DFT results

1. tetragonal Pd$_9$Sb$_2$Sn [P4/mmm, no. 123]: r²SCAN mean net atomic charge of Pd from Bader analysis -0.23 e, mean net atomic charge of Sn from Bader analysis 0.85 e, mean net atomic charge of Sb from Bader analysis 0.62 e
2. Zr2Se3 [Cc]: r²SCAN modulus of rigidity (G) 43.4 GPa, E-modulus 108 GPa, Poisson ratio 0.24, mass density 5.95 g/cm3, bulk modulus (K) 69.2 GPa, universal anisotropy index A^U 0.13
3. monoclinic Mn$_2$Nb$_2$O$_7$ [C2/m, no. 12]: r2SCAN+U separation of the two highest valence bands in the VBM spin channel 0.07 eV
4. orthorhombic lithium sodium tetraborate (NaLiB$_4$O$_7$) [Fdd2, no. 43]: r2SCAN + SOC valence-band spin-splitting energy 0.00 meV, energy separation of the spin-split conduction bands 0.00 meV
5. orthorhombic Ba$_3$Sn$_4$Zn$_4$ [Immm, no. 71]: r²SCAN DOS at the Fermi level 0.25 per eV per atom
6. HfRh6As4 [P-6m2]: r²SCAN hafnium 5d density of states at the Fermi energy per eV per hafnium atom 0.51, rhodium 4d density of states at the Fermi energy per eV per rhodium atom 0.59, arsenic 4s density of states at the Fermi energy per eV per arsenic atom 0.032, arsenic 4p density of states at the Fermi energy per eV per arsenic atom 0.23
7. CaMg14CrO16 [Pmmm]: r2SCAN+U m$_e$* along a 0.46 m_0, electron effective mass along c 0.68 m_0, effective electron mass in the b direction 1.1 m_0
8. orthorhombic CCr$_2$V [Cmcm, no. 63]: r²SCAN compression modulus 302 GPa
9. La3CuSnSe7 [P63]: r2SCAN+rVV10 5d orbital population per La atom (occupied states) 1.8, 4f orbital population per La atom (occupied states) 0.2, occupied La 4f band center relative to the valence band maximum -1.39 eV, 3d orbital population per Cu atom (occupied states) 9.7, occupied Cu 3d band center relative to the valence band maximum -1.55 eV, 5s orbital population per Sn atom (occupied states) 1.2
10. triclinic C$_4$H$_{14}$B$_5$NO$_{11}$ [P$\bar{1}$, no. 2]: r2SCAN+rVV10 m$_h$* at 11° from [01$\bar{1}$] 21 m_0
11. SbAs2 [C2/m]: r2SCAN+rVV10 C$_{abs}$/V of a small sphere in water (400–700 nm) 8.6 μm²/μm³, C$_{abs}$/V of a small sphere in water (700–1350 nm) 3.3 μm²/μm³
12. Ba2NiTe4O10Cl2 [P-1]: r2SCAN+U mean net atomic charge of Ba from Bader analysis 1.67 e, mean net atomic charge of Ni from Bader analysis 1.28 e, mean net atomic charge of Te from Bader analysis 2.34 e, mean net atomic charge of Cl from Bader analysis -0.74 e, mean net atomic charge of O from Bader analysis -1.25 e
13. Sr16Ti12O39 [P1]: r2SCAN+U bulk modulus (K) 147 GPa
14. monoclinic Rb$_2$S$_6$Sr$_2$U [C2/m, no. 12]: HSE calculated band gap 2.44 eV
15. orthorhombic Ca$_4$Sn$_4$Sr$_3$ [Immm, no. 71]: r2SCAN shifted to the HSE06 gap calculated absorption onset energy minus bandgap 0.23 eV, photon energy at which the direct absorption coefficient reaches 10 μm⁻¹ 1.29 eV, direct optical absorption coefficient α at λ = 589 nm 55 per μm, maximum theoretical PV efficiency for a 0.5-micrometer-thick absorber (direct absorption only) 4.5 %
16. orthorhombic CaY$_2$Zn$_2$ [Cmcm, no. 63]: r²SCAN (remark: metallic, and in good metals electrons carry most of the heat) B/G ratio 1.50, longitudinal wave velocity 4.39 km s⁻¹, transverse wave speed c$_T$ 2.61 km s⁻¹, average sound velocity 2.89 km s⁻¹, θ$_D$ 292 K, minimum lattice thermal conductivity 0.62 W/m·K